compound; system; functional; remark; E_seg (vs. film center, < 0 favorable) [eV per Sr]
a free-standing (-111) film of 6 cation layers cut from monoclinic (P21/c) ZrO2; bare, doped with 1 Sr for Zr and 1 O vacancy per 44 Å² cell, dopants in the second cation layer; one-shot HSE06 on r2SCAN+rVV10 orbitals and geometries; "the same calculation in r2SCAN+rVV10 missed its lab check; includes a move of the O vacancy to the surface"; -0.756